Simulation summary

Al3GaN4 in #186, temperature: 300
functional: r²SCAN
r2SCAN BTE lattice thermal conductivity along c at 300 K: 132.45 W/m-K

TaSn2Pb4AsO13 in #4, temperature: 300
functional: r²SCAN
r2SCAN BTE lattice thermal conductivity along c at 300 K: 1.21 W/m-K

SnPt2Zn2O8 in #58, temperature: 300
functional: r²SCAN
r2SCAN BTE lattice thermal conductivity along c at 300 K: 29.10 W/m-K

WBSe3 in #156, temperature: 300
functional: r²SCAN+rVV10
r2SCAN BTE lattice thermal conductivity along c at 300 K: 0.82 W/m-K

Na2In2Bi2Sb5As in P21/m, temperature: 300
functional: r²SCAN
r2SCAN BTE lattice thermal conductivity along c at 300 K: 0.40 W/m-K

rock-salt MgSe in Fm-3m, temperature: 300, grain: 20
functional: r²SCAN
r2SCAN BTE lattice thermal conductivity along c at 300 K: 10.80 W/m-K

BeMgO2 in #122, temperature: 300
functional: r²SCAN
r2SCAN BTE lattice thermal conductivity along c at 300 K: 30.05 W/m-K
ratio of lattice thermal conductivity to coefficient of linear thermal expansion at 300 K (r2SCAN): 6.82 MW/m

orthorhombic perovskite MgNaF3, temperature: 300
functional: r²SCAN
r2SCAN BTE lattice thermal conductivity along c at 300 K: 3.88 W/m-K